* amorphous iron-cobalt-phosphorus (83 at.% Fe, 5 at.% Co and 12 at.% P): DFT (r2SCAN) (remark: a learned potential made the glass) density 7.356 g/cm^3, mean coordination number 12.349, average bond length 2.571 Å, per-atom formation energy -0.021 eV/atom
* amorphous Zn$_{22.9}$Ga$_{10.5}$Al$_{7.5}$Zr$_{3.1}$O$_{56}$: r2SCAN+rVV10 (remark: a learned potential made the glass) electronic dielectric constant 3.68, static dielectric constant κ 12.5
* amorphous boron-carbon (35 at.% B and 65 at.% C, ρ = 2.583 g/cm³): r2SCAN+rVV10 (remark: a learned potential made the glass) isotropic pressure 3.2 GPa
* amorphous La74Al20Zr6 oxide: r2SCAN+rVV10 (remark: a learned potential made the glass) density 5.82 g/cm^3
* amorphous In$_{2}$O$_{3}$, nickel interstitial: hybrid DFT (HSE06) (remark: this method missed its lab check; a learned potential made the glass; often inside a band) spread (1σ) across sites of the vertical defect level above E$_{v}$ for charge +2 to +3 0.20 eV
* amorphous Si2N2O, Hf on Si's site, mean over sites: DFT (r2SCAN) (remark: the same calculation in HSE06 failed its lab check in oxides; a learned potential made the glass) (0/+1) donor level above the valence band -0.10 eV, (-1/0) acceptor level above the valence band 3.14 eV
* amorphous HfO$_{2}$, magnesium substituting for hafnium, average over sites: hybrid DFT (HSE06) (remark: this method failed its lab check; a learned potential made the glass; the carrier often lies away from the defect) (-1/0) acceptor level above the valence band 2.37 eV, (-1/0) acceptor level below the conduction band 3.25 eV, (-2/0) transition level above the valence band 1.84 eV, (-2/0) transition level below the conduction band 3.77 eV
* amorphous ZrO$_{2}$, hydrogen substituting for oxygen, average over sites: hybrid DFT (HSE06) (remark: this method failed its lab check; a learned potential made the glass) (0/+1) donor level above the valence band 4.58 eV, (0/+1) donor level below the conduction band 0.63 eV, (-1/0) acceptor level above the valence band 4.67 eV, (-1/0) acceptor level below the conduction band 0.54 eV
* amorphous iron-cobalt-hafnium (59 at.% Fe, 21 at.% Co and 20 at.% Hf): DFT (r2SCAN) (remark: a learned potential made the glass) constant-volume specific heat (harmonic approximation, 100 K) 0.184 J/(g K), constant-volume specific heat (harmonic approximation, 150 K) 0.237 J/(g K), constant-volume specific heat (harmonic approximation, 200 K) 0.263 J/(g K), constant-volume specific heat (harmonic approximation, 250 K) 0.277 J/(g K), constant-volume specific heat (harmonic approximation, 300 K) 0.286 J/(g K), constant-volume specific heat (harmonic approximation, 400 K) 0.294 J/(g K)
* amorphous Si$_{17.8}$B$_{15.7}$P$_{2.1}$O$_{64.4}$: r2SCAN+rVV10 (remark: a learned potential made the glass) P-wave velocity V$_{P}$ 4.71 km s⁻¹, transverse sound velocity v$_{t}$ 2.83 km s⁻¹
* amorphous cobalt-iron-boron-phosphorus (45 at.% Co, 29 at.% Fe, 9 at.% B and 17 at.% P): DFT (r2SCAN) (remark: a learned potential made the glass) density 7.56 g/cm^3
* amorphous Si93Ti7 oxynitride with 23% N: DFT (r2SCAN) (remark: a learned potential made the glass) ΔE$_{form}$ -2.421 eV/atom